{"formula": "CsCl-type RuSi", "sg": "Pm-3m", "xc": "RPBE//rev-vdW-DF2", "ΔfH at T = 298 K within the harmonic approximation [eV/atom]": -0.607}